Computed values

compound	case	theory	remark	shortest bond length Ta-N [Å]	longest bond length Ta-N [Å]	bond length Ta-O (to the adsorbate) [Å]
distorted, bare (100) slab of cubic TaN	surface Ta atom (bonded to 4 N, and to O of the adsorbate; 0.1 Å below the adsorbate-free surface's top heavy atom) beside adsorbed atomic O, at a coverage of 0.65/nm²	r²SCAN+rVV10	the thin slab distorts; the surface is metastable, as it has a lower form; a lower magnetic state wasn't used; a bond of the surface opens	1.96	2.74	1.94